- orthorhombic CuHfSnZn (Pmmm, orthorhombic): r2SCAN meta-GGA 44 component of the elastic stiffness tensor in Voigt notation 67.7 GPa, 55 component of the elastic stiffness tensor in Voigt notation 83.4 GPa, 66 component of the elastic stiffness tensor in Voigt notation 70.2 GPa